First-principles data

[r2SCAN+rVV10] ordered YInSe0.5S1.5 [P3m1, no. 156]: mean on site force constant (Y) = 134 N/m, mean on site force constant (In) = 19 N/m, mean on site force constant (Se) = 86 N/m, mean on site force constant (S) = 85 N/m
[r2SCAN] MgMn5Se6 [C2/m, no. 12]: rms displacement along one axis at 0 K (Mg) = 0.062 Å, rms displacement along one axis at 0 K (Mn) = 0.053 Å, rms displacement along one axis at 0 K (Se) = 0.043 Å
[HSE06 + SOC] SrMg2O3 [Immm], electrons: Seebeck coefficient at 300 K (doping 1e+18 per cm³) = -377 μV/K, Seebeck coefficient at 300 K (doping 1e+19 per cm³) = -189 μV/K, Seebeck coefficient at 300 K (doping 1e+20 per cm³) = -57 μV/K
[r2SCAN] Ta9VO25 [I-4, no. 82]: refractive indices for light polarised (across c) = 2.203, refractive indices for light polarised (along c) = 2.117
[r2SCAN] ordered Mg0.125Zn0.875O [Cm, no. 8]: switching barrier upper bound = 168 meV/atom, polar well depth upper bound = 168 meV/atom, ideal switching field upper bound = 106 MV/cm, non-polar reference's energy above the crystal = 168 meV/atom
[r2SCAN] La2Pd2AsPO2 [P4mm, no. 99], T/K = 600 (remark: metallic, and in good metals electrons carry most of the heat; the lattice part leaves out scattering by electrons, so may be too high): lattice thermal conductivity = 1.6 W/(m K), isotopically pure lattice thermal conductivity = 1.6 W/(m K), lattice thermal conductivity in 100 nm grains = 1.4 W/(m K), lattice thermal diffusivity = 0.70 mm²/s, isochoric heat capacity = 2.21 MJ/(m³ K), heat capacity weighted anharmonic linewidth percent of frequency = 7.5
[r2SCAN + SOC] LaZnSbO [P4/nmm, no. 129], positive charge carriers (holes) (remark: The undoped crystal's own electrons and holes change the coefficient by 10 μV/K or more up to 10¹⁹ per cm³ at 300 K, up to 10²⁰ at 600 K and up to 10²⁰ at 900 K, and the second set's often at heavier doping and lower temperature too. Those values, of which some even have their sign reversed, hang on the gap, and on giving electrons and holes the same relaxation time. r2SCAN can close a real gap. HSE06 gives these bands a gap of 0.36 eV): Seebeck coefficient at 300 K (doping 1e+18 per cm³) = -37 μV/K, Seebeck coefficient at 300 K (doping 1e+19 per cm³) = 82 μV/K, Seebeck coefficient at 300 K (doping 1e+20 per cm³) = 92 μV/K, Seebeck coefficient at 300 K (doping 1e+21 per cm³) = 37 μV/K
[r2SCAN] Lu2Cu2O5 [Pna2_1, no. 33]: spontaneous polarisation = 0.3 μC/cm², switching barrier upper bound = 17.4 meV/atom, polar well depth upper bound = 17.4 meV/atom, non-polar reference's energy above the crystal = 17.4 meV/atom